Simulation summary

| compound | symmetry | system | theory | V/N [A^3/atom] |
|---|---|---|---|---|
| LiAuP2 | C2/m | - | DFT-PBEsol | 18.4 |
| ordered PbCdS<sub>1.5</sub>Te<sub>0.5</sub> | Pm | +3% uniaxial strain along [010] | DFT (r2SCAN) | 30.7 |
| CdMg<sub>2</sub>S<sub>2</sub>Se | Imm2 | - | DFT-PBEsol | 24.3 |
| Al<sub>3</sub>NAs<sub>2</sub> | I-4m2 | - | DFT (r2SCAN) | 17.7 |
| Ti<sub>4</sub>GaSn | P-6m2 | -4.5% biaxial strain in the (11-20) plane | optB86b-vdW | 15.9 |
| NbMoPt<sub>6</sub>Zn<sub>4</sub> | I4/mmm | - | DFT (r2SCAN) | 14.7 |
| RhIn<sub>2</sub> | I4/mcm | - | r2SCAN-L | 20.5 |
| RhPtZnSn | Pmmm | - | hybrid DFT (HSE06) | 15.5 |